First-principles data

In₅NP₃As (11-20) (space group No. 160), thickness t = 4.1 Å
functional: PBEsol
electron affinity: 3.8 eV